| compound | symmetry | case | method | remark | maximum host-atom displacement Δr$_{max}$ [Å] |
|---|---|---|---|---|---|
| In$_{2}$BPAs$_{2}$ | #44 | neutral As$_{P}$ defect, 30-atom simulation cell | r²SCAN | - | 0.125 |
| Ga2STe2 | Imm2 | neutral S interstitial, 35-atom cell | r²SCAN | - | 0.995 |
| ordered Ba$_{0.5}$Sr$_{0.5}$Pt$_{4}$B | #191 | neutral Ba$_{i}$ defect, 36-atom simulation cell | r²SCAN | doubtful: a label or description may not fit the structure that was computed | 1.347 |
| LaRhSb$_{2}$ | #12 | neutral Sb$_{i}$ defect, 32-atom simulation cell | r²SCAN | - | 1.169 |
| Ca$_{3}$Zn | #63 | neutral Zn$_{i}$ defect, 24-atom simulation cell | r²SCAN | - | 0.539 |
| CsCdZn$_{3}$As$_{3}$ | #25 | neutral Cd$_{i}$ defect, 32-atom simulation cell | r²SCAN | - | 0.211 |
| Ca5MnSe6 | C2/m | neutral Mn interstitial, 36-atom cell | r²SCAN | - | 1.251 |
| MgCdZnO$_{3}$ | #186 | neutral Zn$_{i}$ defect, 48-atom simulation cell | r²SCAN | doubtful: the result may have an error that comes from the set-up or the analysis | 2.231 |
| RbFeGaF$_{6}$ | #149 | neutral Rb$_{i}$ defect, 27-atom simulation cell | r²SCAN | - | 0.367 |
| Ag$_{2}$HgBr$_{2}$I$_{2}$ | #3 | neutral Hg$_{i}$ defect, 28-atom simulation cell | GGA-PBEsol | - | 0.683 |
| Ti$_{5}$Ta$_{5}$W$_{2}$ | #12 | neutral Ti$_{Ta}$ defect (site 1 of 3), 36-atom simulation cell | r²SCAN | - | 0.028 |
| Hf$_{3}$Ti$_{2}$In$_{3}$ | #193 | neutral Ne$_{i}$ defect, 32-atom simulation cell | r²SCAN | - | 0.310 |